DFT results

Zn5Se4S (R3m) / r²SCAN+rVV10 / net magnetic moment μ 0.00 μB per atom
orthorhombic Ca2InSbN4 (Pmn2_1, no. 31) / derived from r²SCAN and from the RPA on the volume (on r²SCAN's orbitals) / relative contraction on going to the RPA 0.0 %
rhombohedral Mg4Se3S (R3m, no. 160) / r²SCAN / D_calc 3.00 g/cm^3 / ΔE vs. competing phases 19 meV per atom / cohesive energy per atom 3.68 eV per atom
rhombohedral NaPrTe2 (R-3m, no. 166) / r²SCAN+rVV10 / D_calc 5.22 g/cm^3
gamma-CuMoO4 (P-1) / r²SCAN+U / enthalpy of formation -1.54 eV per atom
monoclinic P (C2/m, no. 12), (11-1)-oriented surface / r²SCAN+D4 / surface energy σ 0.13 J/m2
orthorhombic La3SiN (Pnma, no. 62) / r²SCAN / calculated band gap E_g 0.00 eV
rhombohedral Sc5Ti3N8 (R-3m, no. 166) / r²SCAN, harmonic / lowest Γ-point optical phonon frequency (r2SCAN, negative if imaginary) 196 1/cm / r2SCAN wavenumber of the highest optical mode at Γ excluding the non-analytical term 686 1/cm / r2SCAN frequency of the softest cell-doubling mode (imaginary shown as negative) 157 1/cm / r2SCAN imaginary soft-mode frequency (most negative value, 0 if none) 0 1/cm / maximum phonon frequency (r2SCAN) 686 1/cm / mean phonon wavenumber at the r²SCAN level 393 1/cm